amorphous SiO2 surface bearing 4.1 OH groups per nm², reaction O-H* + MoO2Cl2 → O-MoO2Cl* + HCl at a full inhibitor layer of butylphosphonic acid (bound by BuPO3H2 + OH* → PC4H10O3* + H2O; 3.4 per nm²), less one molecule per cell,, 1.45 nm² of surface per supercell | r2SCAN+rVV10 (remark: an unconfirmed saddle; one patch of a glass that a learned potential made; the slab has a lower form) | q_B(reacting O, TS) from Bader charge analysis: -1.45 e | q_B(reacting H, TS) from Bader charge analysis: 0.49 e | q_B(reacting Mo, TS) from Bader charge analysis: 2.63 e | q_B(reacting Cl, TS) from Bader charge analysis: -0.53 e